Calculated properties

Crystal  Symmetry  Theory  Result
TaSb3S8  R-3m  r²SCAN+rVV10  resistivity–mean free path product along the worst axis 377 ×10⁻¹⁶ Ω m²
Co5Sc2SiB2  P4/mbm  r²SCAN  resistivity–mean free path product along the worst axis 37.5 ×10⁻¹⁶ Ω m²; spin polarization P of the electric current 93 %
PtYSi3  P2/m  r²SCAN  resistivity–mean free path product along the worst axis 57.4 ×10⁻¹⁶ Ω m²
Fe6Ta2B  I4/mmm  r²SCAN  resistivity–mean free path product along the worst axis 19.6 ×10⁻¹⁶ Ω m²